{"formula": "ordered PbSe0.5S0.5", "sg": "No. 166", "xc": "r²SCAN+rVV10", "energy above hull [meV/atom]": 4, "cohesive energy [eV/atom]": 3.66, "density [g/cm³]": 7.91, "formation energy with spin-orbit coupling [eV/atom]": -0.552}
{"formula": "FrPaZrTe5", "sg": "No. 51", "xc": "r²SCAN+rVV10", "band centre from the Fermi level (filled shells, Te 5s) [eV]": -11.18, "electrons per atom (filled shells, Te 5p)": 4.3, "band centre from the Fermi level (filled shells, Te 5p) [eV]": -2.73}
{"formula": "Y12Ru6Sn", "sg": "No. 204", "xc": "r²SCAN", "nearest neighbours (Ru–Ru) [Å]": 2.40, "nearest neighbours (Y–Ru) [Å]": 2.70, "nearest neighbours (Y–Sn) [Å]": 3.51}
{"formula": "Cr2RuSe4", "sg": "No. 2", "xc": "r²SCAN", "mean electron effective mass [electron masses]": 4.20}
{"formula": "FePd5Zn4", "sg": "No. 123", "xc": "r²SCAN", "formation energy [eV per atom]": -0.5}
{"formula": "Ba2Ca2Bi3", "sg": "No. 12", "xc": "r²SCAN+rVV10", "mean Bader charge (Ba) [e]": 1.29, "mean Bader charge (Ca) [e]": 1.36, "mean Bader charge (Bi) [e]": -1.77}
{"formula": "Cr2Ti7O17", "sg": "No. 2", "xc": "r²SCAN+U", "net magnetic moment [μB per atom]": 0.0}
{"formula": "K2Hf2S5", "sg": "No. 15", "xc": "r²SCAN+rVV10", "electron mass (along b) [m_e]": 1.0, "electron mass (at 7° from [10−1]) [m_e]": 1.3, "electron mass (along [101]) [m_e]": 2.8}
{"formula": "SrLaZn2", "sg": "No. 123", "xc": "r²SCAN", "shear modulus [GPa]": 23.4, "Young's modulus [GPa]": 58.1, "Poisson ratio": 0.24, "density [g/cm³]": 5.32, "hydrostatic bulk modulus [GPa]": 36.9, "universal anisotropy index": 0.15}
{"formula": "TlAg2VS4", "sg": "I-42m", "xc": "r²SCAN", "volume [Å³ per atom]": 23}
{"formula": "ordered Rb0.375K0.625H", "sg": "No. 166", "xc": "r²SCAN", "mean Bader charge (Rb) [e]": 0.77, "mean Bader charge (K) [e]": 0.79, "mean Bader charge (H) [e]": -0.78}
{"formula": "Ni3Ga2S2", "sg": "No. 166", "xc": "r²SCAN", "colour CIELAB (L*)": 72, "colour CIELAB (a*)": 0.00, "colour CIELAB (b*)": 3, "colour CIELAB (C*)": 3}
{"formula": "Ti6In2H", "sg": "No. 225", "xc": "r²SCAN", "unscreened plasma energy of free electrons [eV]": 2.30, "lowest plasmon [eV]": 6.41, "plasmonic quality −ε1/ε2 at 633 nm": 0.09, "sunlight absorbed by an opaque piece [%]": 41, "daylight through a 10 nm film [%]": 25, "mean interband ε2 from 800 to 2500 nm": 43}
{"formula": "C13H14FNO7S", "sg": "No. 4", "xc": "r²SCAN + SOC", "valence spin splitting [meV]": 0.00, "conduction spin splitting [meV]": 0.00}
{"formula": "YB12H12", "sg": "No. 15", "xc": "r²SCAN", "hole mass (along a) [m_e]": 2.4, "hole mass (along b) [m_e]": 28}
{"formula": "CaO2", "sg": "Immm", "xc": "r²SCAN", "mean Bader basin volume (Ca) [Å³]": 11.6, "mean Bader basin volume (O) [Å³]": 13.2}
{"formula": "YP7", "sg": "No. 14", "xc": "r²SCAN", "mean electron effective mass [electron masses]": 0.87}
{"formula": "Ti6GaSb", "sg": "No. 200", "xc": "r²SCAN", "net magnetic moment [μB per atom]": 0.0}
{"formula": "Sr3Ce2ZrAs6", "sg": "No. 12", "xc": "r²SCAN+rVV10 shifted to the HSE06 gap", "refractive index at 589 nm (along b)": 2.96, "refractive index at 589 nm (at 4° from a)": 3.02, "refractive index at 589 nm (nearly perpendicular to the ab plane)": 3.25}
{"formula": "CaZn2GaSi", "sg": "No. 119", "xc": "r²SCAN", "field gradient Vzz (Ca) [×10²¹ V/m²]": 1.38, "field gradient's asymmetry (Ca)": 0.00, "quadrupole coupling size (Ca) [MHz]": 1.36, "highest NQR line (Ca) [MHz]": 0.292, "field gradient Vzz (Zn) [×10²¹ V/m²]": -4.95, "field gradient's asymmetry (Zn)": 0.01}
{"formula": "Sc2MgNi2", "sg": "No. 71", "xc": "r²SCAN", "interband ε2 (0.5 eV)": 45, "interband ε2 (0.75 eV)": 35, "interband ε2 (1 eV)": 32, "interband ε2 (1.25 eV)": 26, "interband ε2 (1.5 eV)": 21, "interband ε2 (2 eV)": 18}
{"formula": "La2Cu2Zn", "sg": "No. 65", "xc": "r²SCAN", "unscreened plasma energy of free electrons [eV]": 3.99, "least unscreened plasma energy over polarisations [eV]": 3.53, "lowest plasmon [eV]": 11.64, "plasmonic quality −ε1/ε2 at 633 nm": 0.72, "sunlight absorbed by an opaque piece [%]": 35, "daylight through a 10 nm film [%]": 32}
{"formula": "Y3Ir9Sn3Si2", "sg": "No. 189", "xc": "r²SCAN", "mean Bader charge (Y) [e]": 1.81, "mean Bader charge (Ir) [e]": -1.14, "mean Bader charge (Sn) [e]": 0.81, "mean Bader charge (Si) [e]": 1.22}
{"formula": "CrGeTe4", "sg": "No. 74", "xc": "r²SCAN+rVV10", "mean Bader basin volume (Cr) [Å³]": 11.8, "mean Bader basin volume (Ge) [Å³]": 17.4, "mean Bader basin volume (Te) [Å³]": 34.3}